DFT results

formula	symmetry	case	theory	remark	result
La<sub>3</sub>Cr<sub>2</sub>N<sub>6</sub>	I4/mmm	(101) face, 3.7 Å slab	r²SCAN	-	workfunction 3.24 eV
InSbTe2	-	S substituting for Te (5-fold site) in a sheet, 1 in 16	GGA-PBEsol	-	workfunction 4.02 eV
Al<sub>5</sub>NP<sub>3</sub>As	Imm2	-	GGA-PBEsol	-	E<sub>f</sub> -0.57 eV atom⁻¹
In<sub>6</sub>SSe<sub>8</sub>	Cm	neutral Se vacancy (V<sub>Se</sub>) (site 3 of 8), pure-element reservoirs, 45-atom supercell	r2SCAN+D3(BJ)	doubtful: the cells may differ in a second way, such as a distortion that only some of them made, so their differences needn't come from the stated change	E<sub>f</sub> 1.63 eV
RaCa<sub>2</sub>Sb<sub>2</sub>	P-3m1	-	N12	-	G<sub>Hill</sub> 16.49 GPa; VRH-averaged elastic modulus E 41.71 GPa; C<sub>11</sub> 50.32 GPa; C<sub>12</sub> 22.61 GPa; C<sub>13</sub> 19.70 GPa
LaAuO	P4/nmm	Ni-for-Au substitution (Ni<sub>Au</sub>), 1-in-16 replacement	GGA-PBEsol	-	substitutional energy 1.70 eV
HfZr<sub>5</sub>In<sub>6</sub>	Immm	-	MACE-MPA-0 (machine-learned potential)	without LO-TO splitting	highest-frequency Γ mode without LO–TO splitting 174 cm⁻¹
PrAuAl	Pnma	-	GGA-PBEsol	-	calculated bandgap 0.00 eV
LaAg<sub>2</sub>Sn<sub>2</sub>	I4/mmm	neutral Sn-on-Ag antisite (Sn<sub>Ag</sub>), 25 atoms/cell	HSE	-	D(E) averaged from about 0.4 eV below to about 0.4 eV above E<sub>F</sub> 0.296 states/eV per atom
TaNbVW	-	(110)-oriented film, roughly 11 angstroms thick	SCAN+rVV10	-	workfunction 4.84 eV
YFBr2	Immm	sheet, 4 layers	rVV10	-	calculated bandgap 3.37 eV
Mo<sub>3</sub>Ru	Pm-3n	neutral Mo vacancy (V<sub>Mo</sub>), 32 atoms/cell	GGA-PBEsol	-	D(E) averaged from about 0.4 eV below to about 0.4 eV above E<sub>F</sub> 1.024 states/eV per atom
Pt<sub>6</sub>Ni<sub>5</sub>Al	C2/m	-	GGA-PBEsol	-	lowest optical-branch frequency at the BZ center (negative for an imaginary mode) 64.54 cm⁻¹
MgHgS2	P1	Cd substituting for Mg (site 1 of 2), 1 in 8	HISS	-	calculated widest gap in the density of states around E<sub>F</sub> 2.416 eV; calculated HOMO-LUMO gap 2.416 eV
Ba<sub>4</sub>Sr<sub>3</sub>Ca<sub>2</sub>	C2/m	(010) face, 13.3 Å slab	HSE	-	workfunction 2.51 eV
BaTeS<sub>3</sub>	Pnma	(001) face, 5.5 Å slab	SG4	-	VBM depth below vacuum 4.69 eV
Heusler ZrAu<sub>2</sub>In	-	-	r2SCAN-L	-	D(E) averaged from about 0.4 eV below to about 0.4 eV above E<sub>F</sub> 0.372 states/eV per atom
Pt<sub>6</sub>Ir<sub>4</sub>AlCo	Amm2	-	r²SCAN	not the ground state	E<sub>f</sub> -0.12 eV atom⁻¹
MgZr2N	R3m	-	GGA-PBEsol	-	E<sub>f</sub> -0.97 eV atom⁻¹
AgBrCl	-	neutral Cl vacancy (V<sub>Cl</sub>) in a sheet, pure-element reservoirs, 36-atom supercell	HSE	doubtful: it includes the strain energy of another functional's geometry	E<sub>f</sub> 0.17 eV
Co<sub>2</sub>PdNi<sub>2</sub>	I4/mmm	(001) face, 8.8 Å slab	r²SCAN	-	D(E) averaged from about 0.2 eV below to about 0.2 eV above E<sub>F</sub> 1.002 states/eV per atom; spin polarization near the Fermi level -71.92 %; largest atomic spin magnetic moment 2.091 μ_B
EuIn<sub>4</sub>	-	(110)-oriented film, ~9 Å thick, outermost In replaced by Sn	HSE	-	net magnetization 1.42 Bohr magnetons per atom
mitrofanovite Pt3Te4	R-3m	I substituting for Te (site 1 of 2), 1 in 16	HSE	doubtful: it includes the strain energy of another functional's geometry	substitutional energy 0.79 eV
InGaWO6	P-421m	(100) surface, 4.7 Å film	mBEEF	doubtful: it includes the strain energy of another functional's geometry	E<sub>surf</sub> 0.83 J/m^2